First-principles data

| Formula | System | Functional | Remark | Result |
|---|---|---|---|---|
| (Na, Ta) co-substituted perovskite CaTiO₃ (4 Na on Ca sites and 4 Ta on Ti sites per 8 formula units) | single stress-free SQS, space group P1, pseudocubic axes a ≤ b ≤ c, single-domain response at 0 K and constant strain | r²SCAN+rVV10 with PBEsol's Born charges and ε∞ | this method missed its lab check; the perovskite cell's tilts and polarity may come from its cation order; the cell is polar, so this may be a frozen ferroelectric's response; r2SCAN+rVV10 overestimates undoped CaTiO3's permittivity | ΔD/(ε_0 ΔE) along a between E = ±1 MV/cm 108; ΔP_a at E = 1 MV/cm (stiffer polarity) 9.38 μC/cm2; W_st (1 MV/cm, E ∥ a, stiffer sense) 4.31 J/cm³ |
| (Ca, Hf) co-substituted perovskite SrTiO₃ (6 Ca on Sr sites and 6 Hf on Ti sites per 8 formula units) | single stress-free SQS, space group P1, pseudocubic axes a ≤ b ≤ c, single-domain response at 0 K and constant strain | r²SCAN+rVV10 with PBEsol's Born charges and ε∞ | not checked against measurements; the perovskite cell's tilts and polarity may come from its cation order; the cell is polar, so this may be a frozen ferroelectric's response; omits the quantum motion that keeps real SrTiO3 non-polar | ΔD/(ε_0 ΔE) along a between E = ±1 MV/cm 45.1; ΔP_a at E = 1 MV/cm (stiffer polarity) 3.80 μC/cm2; W_st (1 MV/cm, E ∥ a, stiffer sense) 1.88 J/cm³; induced polarization along the a axis at 1 MV/cm for the softer field polarity 4.01 μC/cm2; capacitive energy density at an a-axis electric field of 1 MV/cm with the softer polarity 2.01 J/cm³ |
| perovskite SrZrO3 with 1 In for Zr and 1 F for O in 8 formula units | lowest arrangement found, stress-free, space group P1, pseudocubic axes a ≤ b ≤ c, single domain at 0 K and fixed strain | DFT-PBEsol | not checked against measurements; the cell is polar, so this may be a frozen ferroelectric's response | relative permittivity ε_r in the c direction from the D–E chord between ±1 MV/cm 35.8; induced polarization along c at 1 MV/cm 3.08 μC/cm2; ESD at 1 MV/cm along c 1.54 J/cm³ |
| (001)-oriented rock-salt MgO/ZnO superlattice | alternating 3 and 1 cation layers, zero stress, P4/mmm, pseudocubic a ≤ b, monodomain at 0 K, clamped | DFT-PBEsol | not checked against measurements; r2SCAN+rVV10 misses the rise in permittivity seen in real (Be,Mg)O films | finite-field dielectric constant along the stacking direction between ±1 MV/cm 12.4; P(1 MV/cm) − P(0) normal to the layers 1.01 μC/cm2; energy storage density (ESD) for a cross-plane field of 1 MV/cm 0.50 J/cm³ |